Simulation summary

3C-SiC (F-43m, #216), W dopant on a Si site, 3C polytype, charge +1, spin 1/2, about D2d symmetry, nucleus: Si with 4 C at 1.88 to 1.89 Å, 5.34 Å from the atom with the most spin, mean of 8 alike
functional: HSE06
remark: the isotropic part lacks core polarization
isotropic ²⁹Si hyperfine coupling a: -1.75 MHz
axial ²⁹Si hyperfine coupling b (A∥ = a + 2b): -0.10 MHz